Relaxed structures from a DFT study of Si on Ga's site next to interstitial H in GaAs (F-43m)

They can include metastable forms and reference structures, such as a clean host or a free molecule. Learned potentials proposed many of the starting structures, and made any amorphous part.

A periodic cell (As128Ga127HSi, charge +2), relaxed in HSE06:
257
Lattice="-11.367 11.367 11.367 11.367 -11.367 11.367 11.367 11.367 -11.367" pbc="T T T"
Si 11.35 11.264 -11.264
As 9.986 12.742 -9.971
As 12.767 9.921 -9.921
Ga 11.323 8.485 -8.485
Ga 8.516 11.325 -8.513
As 7.099 7.098 -7.098
As 12.788 7.098 -7.098
As 9.941 9.938 -7.082
As 7.118 12.786 -7.116
Ga 5.68 5.676 -5.676
Ga 11.358 5.677 -5.677
Ga 17.034 5.697 -5.697
Ga 8.512 8.512 -5.666
Ga 14.2 8.527 -5.677
Ga 5.689 11.362 -5.688
Ga 11.363 11.363 -5.663
Ga 8.529 14.202 -5.68
As 7.1 4.258 -4.258
As 12.787 4.262 -4.262
As 18.455 4.274 -4.274
As 4.263 7.105 -4.261
As 9.943 7.099 -4.256
As 15.622 7.108 -4.264
As 7.101 9.946 -4.258
As 12.786 9.945 -4.254
As 4.269 12.787 -4.27
Ga 17.028 2.856 -2.856
Ga 2.853 17.033 -2.855
Ga 5.692 2.834 -2.835
Ga 11.364 2.843 -2.843
Ga 2.844 5.716 -2.817
Ga 8.522 5.679 -2.835
Ga 14.202 5.686 -2.843
Ga 5.682 8.527 -2.836
Ga 11.363 8.522 -2.836
Ga 2.846 11.37 -2.845
Ga 8.524 11.365 -2.836
Ga 5.687 14.205 -2.846
As 7.113 1.42 -1.42
As 12.785 1.424 -1.424
As 18.44 1.423 -1.423
As 4.251 4.252 -1.424
As 9.946 4.262 -1.42
As 15.624 4.265 -1.421
As 1.421 7.134 -1.422
As 7.098 7.099 -1.42
As 12.786 7.103 -1.42
As 9.943 9.943 -1.419
As 4.264 9.951 -1.421
As 7.104 12.788 -1.422
As 4.264 15.624 -1.424
As 1.424 18.447 -1.421
As 1.585 1.158 -1.158
Ga 5.712 -0.002 0.002
Ga 11.365 0.005 -0.005
Ga 17.027 -0.008 0.008
Ga 8.531 2.846 0.005
Ga 14.202 2.841 -0.002
Ga 19.881 2.816 -0.035
Ga 0.018 5.726 0.001
Ga 5.682 5.685 0.01
Ga 11.367 5.683 0
Ga 17.056 5.672 -0.004
Ga 2.85 8.544 0.011
Ga 8.522 8.522 0.001
Ga 14.213 8.517 -0.004
Ga 0.001 11.371 0.002
Ga 5.685 11.37 -0.001
Ga 2.839 14.205 -0.005
Ga -0.004 17.03 0.004
Ga 5.677 17.052 -0.009
Ga 2.847 19.865 -0.027
Ga 2.91 2.896 0.118
As 7.113 -1.424 1.424
As 12.788 -1.413 1.413
As 18.455 -1.427 1.426
As 9.948 1.425 1.422
As 15.624 1.422 1.422
As 1.41 4.287 1.438
As 7.108 4.266 1.424
As 12.787 4.262 1.419
As -1.422 7.112 1.422
As 4.265 7.111 1.425
As 9.946 7.104 1.42
As 7.103 9.945 1.418
As 12.789 9.94 1.414
As 1.422 9.953 1.427
As -1.424 12.786 1.424
As 4.256 12.786 1.415
As 9.943 12.788 1.412
As 1.419 15.621 1.422
As 7.096 15.634 1.415
As -1.426 18.449 1.429
As 4.253 18.474 1.426
As 4.304 1.41 1.456
Ga 5.682 -2.837 2.837
Ga 11.361 -2.826 2.826
Ga 8.53 0.007 2.842
Ga 14.203 0 2.843
Ga 11.367 2.847 2.845
Ga 17.053 2.834 2.836
Ga -2.833 5.68 2.839
Ga 8.53 5.69 2.847
Ga 14.213 5.676 2.835
Ga 0.004 8.533 2.845
Ga 5.69 8.531 2.849
Ga 11.371 8.522 2.834
Ga -2.845 11.366 2.845
Ga 2.846 11.371 2.85
Ga 8.526 11.368 2.83
Ga -0.004 14.203 2.845
Ga 5.666 14.216 2.825
Ga 2.833 17.044 2.84
Ga 17.036 -2.855 2.854
Ga 2.847 0.027 2.869
Ga 0.032 2.836 2.859
Ga 5.714 2.857 2.873
Ga 2.854 5.706 2.862
Ga -2.855 17.032 2.855
As 12.796 -4.238 4.238
As 7.081 12.781 4.236
As 7.098 -4.257 4.257
As 4.253 -1.426 4.26
As 9.947 -1.415 4.259
As 15.627 -1.419 4.264
As 1.424 1.421 4.287
As 7.117 1.421 4.276
As 12.787 1.423 4.261
As -1.42 4.247 4.252
As 4.267 4.269 4.27
As 9.947 4.269 4.269
As 15.636 4.258 4.256
As -4.258 7.098 4.257
As 1.421 7.112 4.27
As 7.109 7.11 4.269
As 12.788 7.097 4.255
As -1.421 9.947 4.263
As 4.27 9.948 4.272
As 9.945 9.944 4.255
As -4.269 12.786 4.268
As 1.419 12.787 4.264
As -1.424 15.623 4.268
As 4.255 15.63 4.259
Ga 11.348 -5.63 5.63
Ga 8.47 14.234 5.624
Ga 8.514 -2.825 5.671
Ga 14.207 -2.836 5.687
Ga 5.677 0.009 5.682
Ga 11.366 0.006 5.681
Ga 8.534 2.848 5.693
Ga 14.214 2.838 5.677
Ga 2.853 2.855 5.701
Ga -5.677 5.675 5.675
Ga 0.006 5.677 5.68
Ga 5.69 5.692 5.692
Ga 11.373 5.687 5.689
Ga -2.837 8.52 5.677
Ga 2.846 8.531 5.691
Ga 8.534 8.528 5.687
Ga 14.221 8.505 5.661
Ga 0 11.366 5.684
Ga 5.689 11.371 5.695
Ga -2.845 14.202 5.688
Ga 2.835 14.21 5.68
As 12.825 -7.043 7.043
As 9.897 12.773 7.036
As 9.939 -4.244 7.094
As 7.096 -1.415 7.1
As 12.788 -1.414 7.101
As -1.422 1.421 7.111
As 4.264 1.424 7.11
As 9.949 1.421 7.106
As -4.26 4.258 7.1
As 1.423 4.267 7.11
As 7.107 4.267 7.108
As 12.79 4.257 7.1
As -1.42 7.098 7.097
As 4.269 7.111 7.109
As 9.947 7.114 7.12
As 15.634 7.097 7.097
As -4.259 9.943 7.101
As 1.42 9.947 7.105
As 12.777 9.929 7.08
As 7.128 9.95 7.123
As -7.116 12.79 7.115
As -1.421 12.787 7.105
As 4.257 12.787 7.102
Ga 11.044 -8.178 8.178
Ga 8.47 -5.624 8.5
Ga 5.666 -2.825 8.518
Ga 11.359 -2.821 8.517
Ga 2.839 0.005 8.529
Ga 8.521 0.006 8.522
Ga 0.003 2.843 8.529
Ga 5.687 2.846 8.529
Ga 11.37 2.838 8.524
Ga -2.833 5.674 8.519
Ga 2.847 5.69 8.529
Ga 8.529 5.68 8.532
Ga -5.654 8.494 8.51
Ga 0 8.522 8.52
Ga 5.687 8.531 8.533
Ga 11.399 8.508 8.531
Ga -8.457 11.249 8.47
Ga -2.836 11.362 8.521
Ga 2.835 11.369 8.526
Ga 8.514 11.401 8.551
H 11.9 -9.423 9.424
As 4.256 -1.415 9.948
As 9.943 -1.413 9.945
As 1.421 1.424 9.948
As 7.104 1.422 9.946
As 12.788 1.419 9.943
As -1.418 4.261 9.946
As 4.269 4.27 9.947
As 9.945 4.256 9.946
As -4.25 7.091 9.946
As 1.42 7.106 9.944
As 7.118 7.116 9.948
As -1.419 9.945 9.942
As 4.257 9.945 9.945
As 9.897 -7.036 9.96
As 7.081 -4.237 9.952
As -7.064 9.911 9.957
As 9.986 9.971 9.992
Ga 8.526 -2.83 11.366
Ga 0.001 -0.002 11.363
Ga 5.685 0 11.364
Ga -2.846 2.845 11.361
Ga 2.846 2.845 11.364
Ga 8.524 2.836 11.369
Ga -0.001 5.686 11.361
Ga 5.689 5.688 11.371
Ga -2.837 8.525 11.36
Ga 2.836 8.524 11.367
Ga 8.516 8.513 11.409
As 7.128 -7.123 12.784
As 4.27 -4.272 12.786
As 7.103 -1.418 12.788
As 4.264 1.421 12.783
As 1.421 4.265 12.78
As 7.101 4.257 12.788
As -1.42 7.108 12.781
As 4.26 7.103 12.786
Ga 5.69 -2.849 14.202
Ga 2.85 -0.011 14.19
Ga -0.008 2.849 14.188
Ga 5.682 2.836 14.207
Ga -2.853 5.696 14.192
Ga 2.84 5.679 14.202
As 4.265 -1.425 15.623
As 1.421 1.422 15.6
As -1.428 4.273 15.611
As 4.263 4.261 15.629
Ga 0.018 -0.001 17.008
Ga 5.682 -0.01 17.049
Ga 2.844 2.817 17.018

A periodic cell (As128Ga127HSi), relaxed in HSE06:
257
Lattice="-11.367 11.367 11.367 11.367 -11.367 11.367 11.367 11.367 -11.367" pbc="T T T"
As 12.788 7.109 -7.108
As 9.943 9.943 -7.1
As 7.108 12.789 -7.108
Ga 5.682 5.682 -5.683
Ga 11.367 5.684 -5.685
Ga 8.52 8.521 -5.681
Ga 5.684 11.367 -5.685
As 12.788 4.263 -4.264
As 9.946 7.103 -4.262
As 15.628 7.102 -4.262
As 7.103 9.946 -4.262
As 4.262 12.788 -4.264
As 7.102 15.628 -4.262
Ga 5.685 2.845 -2.84
Ga 11.366 2.842 -2.843
Ga 2.844 5.685 -2.84
Ga 8.524 5.682 -2.842
Ga 14.209 5.681 -2.84
Ga 5.682 8.525 -2.842
Ga 11.367 8.525 -2.841
Ga 2.841 11.366 -2.843
Ga 8.524 11.367 -2.841
Ga 5.681 14.209 -2.84
As 7.105 1.421 -1.422
As 12.787 1.42 -1.422
As 4.275 4.276 -1.423
As 9.945 4.262 -1.421
As 15.631 4.26 -1.421
As 1.42 7.105 -1.422
As 7.109 7.109 -1.422
As 12.787 7.103 -1.421
As 4.262 9.946 -1.421
As 9.948 9.949 -1.421
As 1.42 12.787 -1.422
As 7.103 12.787 -1.421
As 4.259 15.631 -1.421
Ga 5.686 0.003 0.003
Ga 11.366 0.004 0.004
Ga 17.048 0.001 0.001
Ga 2.848 2.848 -0.014
Ga 8.524 2.843 0.002
Ga 14.207 2.841 -0.001
Ga 19.859 2.844 -0.042
Ga 0.002 5.686 0.003
Ga 5.691 5.691 0.002
Ga 11.365 5.684 0.001
Ga 2.842 8.525 0.002
Ga 8.528 8.528 0
Ga 0.003 11.366 0.004
Ga 5.683 11.366 0.001
Ga 2.841 14.207 -0.001
Ga 0 17.049 0.001
Ga 2.843 19.86 -0.042
Si 0.369 0.37 0.37
H 1.253 1.254 1.254
As 7.105 -1.422 1.421
As 12.787 -1.422 1.42
As 4.258 1.416 1.416
As 9.945 1.425 1.425
As 15.626 1.42 1.42
As 21.257 1.437 1.438
As 1.416 4.259 1.416
As 7.104 4.263 1.423
As 12.786 4.262 1.42
As -1.422 7.105 1.421
As 4.263 7.105 1.423
As 9.945 7.104 1.421
As 1.425 9.946 1.425
As 7.104 9.945 1.421
As -1.422 12.787 1.42
As 4.261 12.786 1.42
As 1.42 15.627 1.42
As 1.437 21.258 1.438
Ga 5.685 -2.84 2.845
Ga 11.366 -2.843 2.842
Ga 2.849 -0.014 2.849
Ga 8.524 0.002 2.843
Ga 14.207 -0.001 2.841
Ga 19.859 -0.042 2.844
Ga -0.014 2.849 2.849
Ga 5.68 2.838 2.838
Ga 11.365 2.848 2.848
Ga 17.048 2.839 2.839
Ga -2.841 5.686 2.845
Ga 2.838 5.68 2.838
Ga 8.525 5.685 2.846
Ga 14.207 5.681 2.841
Ga 0.001 8.525 2.843
Ga 5.684 8.525 2.846
Ga 11.365 8.526 2.842
Ga -2.843 11.367 2.842
Ga 2.848 11.365 2.848
Ga 8.525 11.365 2.842
Ga -0.001 14.207 2.841
Ga 5.681 14.208 2.841
Ga 2.838 17.048 2.839
Ga -0.042 19.86 2.844
As 12.788 -4.264 4.263
As 4.276 -1.423 4.276
As 9.945 -1.421 4.262
As 15.631 -1.421 4.26
As 1.416 1.416 4.259
As 7.104 1.423 4.264
As 12.786 1.42 4.262
As -1.423 4.276 4.276
As 4.26 4.26 4.26
As 9.948 4.273 4.273
As 15.63 4.261 4.261
As 1.423 7.105 4.264
As 7.106 7.106 4.267
As 12.786 7.101 4.26
As -1.421 9.946 4.262
As 4.273 9.948 4.273
As 9.944 9.944 4.264
As -4.264 12.788 4.263
As 1.42 12.786 4.262
As 7.101 12.786 4.26
As -1.421 15.631 4.26
As 4.261 15.63 4.261
Ga 5.682 -5.683 5.682
Ga 11.367 -5.685 5.684
Ga 2.844 -2.84 5.686
Ga 8.525 -2.842 5.682
Ga 14.209 -2.84 5.681
Ga 0.002 0.003 5.686
Ga 5.691 0.002 5.692
Ga 11.365 0.001 5.684
Ga -2.841 2.845 5.686
Ga 2.838 2.838 5.681
Ga 8.525 2.846 5.685
Ga 14.207 2.841 5.681
Ga -5.684 5.682 5.682
Ga 0.002 5.692 5.692
Ga 5.682 5.682 5.682
Ga 11.364 5.701 5.701
Ga -2.842 8.525 5.682
Ga 2.846 8.525 5.685
Ga 8.525 8.525 5.695
Ga 14.204 8.519 5.68
Ga -5.686 11.367 5.684
Ga 0 11.366 5.684
Ga 5.701 11.364 5.701
Ga -2.841 14.209 5.681
Ga 2.84 14.207 5.681
Ga 8.519 14.205 5.68
As 12.788 -7.108 7.109
As 9.946 -4.263 7.103
As 15.628 -4.262 7.102
As 1.42 -1.422 7.105
As 7.109 -1.422 7.109
As 12.787 -1.421 7.103
As -1.422 1.421 7.105
As 4.263 1.423 7.105
As 9.945 1.421 7.104
As 1.423 4.264 7.105
As 7.106 4.267 7.106
As 12.786 4.26 7.101
As -1.422 7.109 7.109
As 4.267 7.106 7.106
As 9.952 7.13 7.13
As 15.628 7.102 7.102
As -4.263 9.946 7.103
As 1.421 9.945 7.104
As 12.77 9.925 7.097
As 7.13 9.953 7.13
As -7.109 12.789 7.109
As -1.421 12.787 7.103
As 4.26 12.786 7.101
As 9.925 12.771 7.097
As -4.262 15.628 7.102
As 7.101 15.628 7.102
Ga 8.52 -5.681 8.521
Ga 5.682 -2.842 8.525
Ga 11.367 -2.841 8.525
Ga 2.842 0.002 8.525
Ga 8.528 0.001 8.529
Ga 0.001 2.843 8.525
Ga 5.685 2.846 8.525
Ga 11.365 2.842 8.526
Ga -2.842 5.682 8.525
Ga 2.846 5.685 8.525
Ga 8.525 5.695 8.525
Ga 14.204 5.68 8.519
Ga -5.682 8.521 8.521
Ga 0 8.528 8.529
Ga 5.695 8.525 8.525
Ga -2.842 11.367 8.525
Ga 2.842 11.365 8.526
Ga 5.679 14.205 8.519
Ga 11.322 8.59 8.589
Ga 8.589 11.322 8.589
As 9.943 -7.1 9.943
As 7.103 -4.263 9.946
As 4.262 -1.421 9.946
As 9.949 -1.421 9.949
As 1.425 1.425 9.946
As 7.104 1.421 9.945
As -1.421 4.262 9.946
As 4.273 4.273 9.948
As 9.944 4.265 9.944
As -4.263 7.104 9.946
As 1.421 7.104 9.945
As 12.77 7.098 9.925
As -7.1 9.944 9.943
As -1.421 9.949 9.949
As 4.264 9.944 9.944
As 7.097 12.771 9.925
As 7.13 7.13 9.953
As 10.104 10.105 10.104
Ga 8.589 8.59 11.322
Ga 5.684 -5.685 11.367
Ga 2.841 -2.843 11.366
Ga 8.524 -2.841 11.367
Ga 0.003 0.003 11.366
Ga 5.683 0.001 11.366
Ga -2.843 2.842 11.366
Ga 2.848 2.848 11.365
Ga 8.526 2.842 11.365
Ga -5.686 5.684 11.367
Ga 0 5.684 11.366
Ga 5.701 5.701 11.365
Ga -2.841 8.525 11.367
Ga 2.842 8.526 11.365
As 7.108 -7.108 12.789
As 4.262 -4.264 12.788
As 1.42 -1.422 12.787
As 7.103 -1.421 12.788
As -1.422 1.42 12.787
As 4.261 1.42 12.786
As -4.264 4.263 12.788
As 1.42 4.262 12.786
As 7.101 4.26 12.786
As -7.109 7.109 12.789
As -1.421 7.103 12.788
As 4.26 7.101 12.786
As 9.925 7.098 12.771
As 7.097 9.925 12.771
Ga 5.681 -2.84 14.209
Ga 2.841 -0.001 14.207
Ga -0.001 2.841 14.207
Ga 5.681 2.841 14.208
Ga -2.841 5.681 14.209
Ga 2.84 5.681 14.208
Ga 8.519 5.68 14.205
Ga 5.679 8.519 14.205
As 7.102 -4.262 15.628
As 4.259 -1.421 15.631
As 1.419 1.42 15.627
As -1.421 4.26 15.631
As 4.261 4.261 15.63
As -4.262 7.102 15.628
As 7.101 7.102 15.628
Ga 0 0.001 17.048
Ga 2.838 2.839 17.048
Ga 2.843 -0.042 19.86
Ga -0.042 2.844 19.86
As 1.436 1.437 21.258

A periodic cell (As128Ga127HSi, charge +2), relaxed in DD-r2SCAN (8.6% exact exchange):
257
Lattice="-11.3152 11.3152 11.3152 11.3152 -11.3152 11.3152 11.3152 11.3152 -11.3152" pbc="T T T"
Si 11.296 11.214 -11.214
As 12.711 9.874 -9.874
As 9.937 12.687 -9.922
Ga 8.475 11.274 -8.472
Ga 11.272 8.446 -8.445
As 7.066 7.065 -7.065
As 12.73 7.064 -7.064
As 7.084 12.728 -7.081
As 9.895 9.893 -7.049
Ga 16.955 5.67 -5.669
Ga 14.135 8.488 -5.65
Ga 5.662 11.31 -5.66
Ga 8.489 14.137 -5.653
Ga 5.664 16.964 -5.665
Ga 5.654 5.65 -5.65
Ga 11.306 5.65 -5.65
Ga 8.472 8.473 -5.639
Ga 11.311 11.311 -5.637
As 18.37 4.253 -4.253
As 7.067 4.238 -4.238
As 12.728 4.242 -4.241
As 4.243 7.072 -4.241
As 9.897 7.066 -4.236
As 15.551 7.075 -4.243
As 7.069 9.9 -4.237
As 12.727 9.899 -4.234
As 4.248 12.728 -4.249
As 7.074 15.554 -4.246
As 4.247 18.379 -4.249
Ga 5.666 2.821 -2.821
Ga 11.312 2.829 -2.828
Ga 16.95 2.842 -2.842
Ga 2.83 5.689 -2.804
Ga 8.483 5.652 -2.821
Ga 14.137 5.66 -2.829
Ga 5.655 8.487 -2.822
Ga 11.31 8.483 -2.822
Ga 2.832 11.318 -2.831
Ga 8.485 11.312 -2.822
Ga 5.66 14.139 -2.832
Ga 2.839 16.955 -2.841
As 7.08 1.413 -1.413
As 12.727 1.416 -1.416
As 18.356 1.415 -1.415
As 4.232 4.233 -1.417
As 9.901 4.242 -1.412
As 15.552 4.245 -1.413
As 1.414 7.1 -1.414
As 7.066 7.066 -1.412
As 12.727 7.07 -1.412
As 4.244 9.905 -1.414
As 9.897 9.897 -1.411
As 1.414 12.727 -1.416
As 7.071 12.729 -1.414
As 4.244 15.552 -1.416
As 1.417 18.362 -1.414
As 1.582 1.157 -1.157
Ga 5.685 -0.003 0.003
Ga 11.313 0.004 -0.003
Ga 16.949 -0.009 0.009
Ga 8.492 2.832 0.006
Ga 14.137 2.827 0
Ga 19.788 2.805 -0.032
Ga 16.977 5.646 -0.003
Ga 0.017 5.698 0.002
Ga 5.656 5.659 0.011
Ga 11.315 5.656 0.002
Ga 2.836 8.504 0.012
Ga 8.483 8.483 0.002
Ga 14.148 8.478 -0.003
Ga 0.001 11.318 0.003
Ga 5.658 11.317 0.001
Ga 2.825 14.139 -0.004
Ga 8.481 14.147 -0.005
Ga -0.004 16.952 0.005
Ga 5.651 16.973 -0.007
Ga 2.835 19.773 -0.026
Ga 2.897 2.884 0.116
As 7.08 -1.418 1.418
As 12.729 -1.408 1.408
As 18.37 -1.421 1.421
As 9.902 1.418 1.416
As 15.552 1.415 1.417
As 7.075 4.246 1.419
As 12.728 4.242 1.414
As 1.403 4.266 1.432
As -1.416 7.079 1.417
As 4.245 7.078 1.419
As 9.9 7.071 1.414
As 15.565 7.062 1.414
As 1.415 9.907 1.421
As 7.07 9.899 1.413
As 12.731 9.894 1.409
As -1.418 12.727 1.418
As 4.236 12.727 1.41
As 9.897 12.729 1.407
As 1.412 15.55 1.417
As 7.064 15.562 1.41
As -1.42 18.365 1.423
As 4.234 18.389 1.421
As 4.283 1.404 1.45
Ga 5.656 -2.825 2.825
Ga 11.309 -2.815 2.815
Ga 16.958 -2.842 2.842
Ga 8.491 0.006 2.83
Ga 14.138 -0.001 2.831
Ga 0.031 2.824 2.848
Ga 11.315 2.833 2.833
Ga 16.974 2.821 2.825
Ga 14.148 5.649 2.824
Ga -2.821 5.654 2.827
Ga 2.841 5.679 2.849
Ga 8.491 5.663 2.835
Ga 0.004 8.493 2.833
Ga 5.663 8.492 2.837
Ga 11.319 8.482 2.822
Ga -2.832 11.313 2.833
Ga 2.833 11.318 2.838
Ga 8.486 11.315 2.818
Ga -0.005 14.137 2.833
Ga 5.64 14.15 2.813
Ga -2.843 16.955 2.842
Ga 2.819 16.965 2.828
Ga 2.835 0.026 2.857
Ga 5.687 2.843 2.861
As 7.066 -4.239 4.239
As 12.737 -4.221 4.221
As 4.234 -1.42 4.242
As 9.901 -1.409 4.241
As 15.555 -1.413 4.246
As 12.728 1.416 4.243
As -1.414 4.228 4.235
As 15.564 4.238 4.238
As -4.239 7.065 4.239
As 12.729 7.064 4.237
As -1.415 9.901 4.244
As 9.899 9.898 4.237
As -4.25 12.728 4.249
As 1.412 12.728 4.246
As 7.049 12.722 4.219
As -1.418 15.551 4.249
As 4.236 15.558 4.24
As 1.417 1.414 4.268
As 7.084 1.414 4.257
As 4.247 4.249 4.252
As 9.901 4.249 4.251
As 1.414 7.079 4.251
As 7.076 7.076 4.25
As 4.25 9.902 4.253
Ga 11.296 -5.608 5.608
Ga 8.475 -2.813 5.646
Ga 14.156 8.466 5.636
Ga 8.431 14.169 5.6
Ga 14.141 -2.824 5.663
Ga 5.651 0.008 5.658
Ga 11.314 0.005 5.656
Ga 2.839 2.841 5.676
Ga 8.495 2.834 5.668
Ga 14.148 2.824 5.653
Ga 0.006 5.651 5.655
Ga 5.664 5.665 5.667
Ga 11.321 5.66 5.664
Ga -2.824 8.481 5.652
Ga 2.833 8.492 5.666
Ga 8.494 8.488 5.661
Ga -0.001 11.314 5.659
Ga 5.662 11.318 5.67
Ga -2.832 14.137 5.663
Ga 2.822 14.145 5.656
As 12.764 -7.016 7.016
As 12.718 9.883 7.049
As 9.852 12.714 7.006
As 9.894 -4.225 7.063
As 7.064 -1.409 7.069
As 12.729 -1.408 7.07
As -1.416 1.414 7.08
As 4.244 1.416 7.079
As 9.903 1.414 7.075
As 1.416 4.247 7.079
As 7.074 4.247 7.077
As 12.731 4.237 7.069
As -1.414 7.065 7.066
As 4.249 7.078 7.078
As 9.901 7.081 7.087
As -4.24 9.897 7.069
As 1.413 9.901 7.074
As 7.094 9.903 7.091
As -7.083 12.732 7.082
As -1.415 12.728 7.073
As 4.237 12.728 7.071
Ga 11 -8.151 8.152
Ga -8.418 11.199 8.432
Ga 8.431 -5.6 8.462
Ga 5.64 -2.813 8.48
Ga 11.307 -2.809 8.48
Ga 2.825 0.004 8.491
Ga 8.481 0.005 8.484
Ga 0.003 2.829 8.491
Ga 5.66 2.832 8.491
Ga 11.318 2.824 8.487
Ga -2.821 5.647 8.482
Ga 2.833 5.663 8.491
Ga 8.489 5.653 8.494
Ga -5.628 8.454 8.472
Ga 0 8.483 8.482
Ga 5.659 8.491 8.495
Ga 11.346 8.468 8.491
Ga -2.823 11.31 8.483
Ga 2.822 11.316 8.488
Ga 8.473 11.348 8.511
H 11.853 -9.369 9.369
As 9.852 -7.006 9.916
As 7.049 -4.219 9.908
As 4.236 -1.409 9.904
As 9.897 -1.407 9.901
As 1.415 1.416 9.903
As 7.071 1.415 9.902
As -1.412 4.24 9.902
As 4.249 4.249 9.902
As 9.899 4.236 9.901
As -4.231 7.058 9.902
As 1.413 7.073 9.9
As 7.084 7.082 9.903
As -7.032 9.865 9.912
As -1.413 9.899 9.898
As 4.237 9.899 9.901
As 9.937 9.922 9.944
Ga 8.486 -2.818 11.315
Ga 0.001 -0.003 11.312
Ga 5.658 0 11.313
Ga 2.832 2.831 11.313
Ga 8.485 2.823 11.318
Ga -0.001 5.66 11.311
Ga 5.662 5.661 11.321
Ga -2.824 8.485 11.309
Ga 2.822 8.484 11.317
Ga 8.475 8.472 11.357
As 7.094 -7.09 12.727
As 7.07 -1.413 12.731
As 4.244 1.414 12.726
As 1.414 4.245 12.724
As 7.069 4.237 12.731
As -1.414 7.075 12.725
As 4.24 7.07 12.729
Ga 5.663 -2.836 14.139
Ga 2.836 -0.011 14.127
Ga -0.008 2.835 14.125
Ga 5.655 2.822 14.143
Ga -2.841 5.669 14.129
Ga 2.826 5.653 14.139
As 1.414 1.414 15.531
As -1.422 4.253 15.541
As 4.245 -1.419 15.553
As 4.243 4.241 15.559
Ga 0.017 -0.002 16.932
Ga 2.83 2.805 16.942
Ga 5.656 -0.011 16.972
